DFT results

| Compound | Space group | Case | Theory | Remark | Emission FWHM at 0 K for hole capture in charge state -4 [eV] |
|---|---|---|---|---|---|
| monoclinic HfO2 | P21/c | As on Hf's site, net spin 0 μB at charge -3 and 1 μB at charge -4 | DFT (r2SCAN) | one charge is never the lowest (negative U); the same atoms are lower as another defect; a lower electronic state was found; it has rearranged away from the named sites; one vibration describes it poorly; one charge would lose its carrier to a band; the host also self-traps holes; such values missed their lab check | 0.40 |